Simulation summary

Formula & Case & Theory & Remark & Energy of the molecular precursor state relative to the gas-phase molecule plus the empty glass [eV] \\
\hline
amorphous SiBCN with 8% H (modelled as Si28B24N54C8H10) & reaction B-C + NH3 → B-NH2 + H-C of one molecule with one B-C bond, at one 1.64 Å bond picked for a low transition state and for a low product, with the attacked B bonded to 1 N and 2 C, and the leaving C to 2 B and 2 Si at angles of 91°, 117° and 121° to the bond & r2SCAN+rVV10 & not checked against measurements; the glass is a bond-switching model; this glass's gap and easiest reactions may be those of defects & -1.33 \\